First-principles data

[r2SCAN] fluorine-on-oxygen substitutional defect in amorphous indium-gallium-zinc oxide (In:Ga:Zn molar ratio of 4:1:1), at an O site originally bonded to In at 2.12 Å, In at 2.15 Å, In at 2.17 Å, In at 2.20 Å (remark: a learned potential made the glass; not checked against measurements; one site in one model; in a larger cell the conduction band may take its electrons; includes a lasting rearrangement of the glass): trap depth Ec − Et (1+/1-) = -1.28 eV
[rev-vdW-DF2] MoF₂ on Si-terminated tetragonal MoSi₂(112) (remark: the surface itself rearranges; some starts fell apart, so it may be short-lived): nearest surface Si distance from adsorbate Mo = 2.31 Å, shortest bond between an Mo atom of the adsorbate and an Mo atom of the surface = 2.36 Å, nearest surface Si distance from adsorbate F = 1.70 Å, longest molybdenum-fluorine bond length in the adsorbate = 2.53 Å
[r2SCAN] underdense amorphous InGaZnO₄ of density 4.75 g/cm³, O vacancy (charge +1; the missing O was bonded to 2 Ga and 1 Zn; nearest metals Ga at 1.7 Å, Ga at 1.9 Å, Zn at 2.3 Å, Ga at 3.6 Å and In at 3.8 Å) (remark: not checked against measurements; a learned potential made the glass; this form is never the stable one in HSE06): rms width of the whole ESR spectrum from In, Ga and H hyperfine coupling = 53.8 mT, overall ESR hyperfine broadening from In, Ga and H nuclei (standard deviation σ, single dominant nucleus excluded) = 34.7 mT, unpaired-spin participation ratio relative to the cell size (about 170 atoms) = 0.057
[transition-state theory on r²SCAN+rVV10] Si₃₆F₈O₆₈ model of FSG (SiOF) containing 7 atom % F, one Ne atom, at one cell's bottleneck, in a ring of 11 Si and 11 O atoms, centred 2.17 Å from the nearest atom of the undisturbed glass, closest contact Ne to O 2.53 Å (remark: not checked against measurements; the glass is a bond-switching model; uncertain by an order of magnitude or more; a real film may be far more permeable): decimal logarithm of the permeability P (mol m⁻¹ s⁻¹ Pa⁻¹) of that simulation cell in the dilute-gas limit at 25 °C = -16.6, decimal logarithm of the permeability P (mol m⁻¹ s⁻¹ Pa⁻¹) of that simulation cell in the dilute-gas limit at 200 °C = -15.5, decimal logarithm of the permeability P (mol m⁻¹ s⁻¹ Pa⁻¹) of that simulation cell in the dilute-gas limit at 400 °C = -14.9, decimal logarithm of the permeability P (mol m⁻¹ s⁻¹ Pa⁻¹) of that simulation cell in the dilute-gas limit at 900 °C = -14.2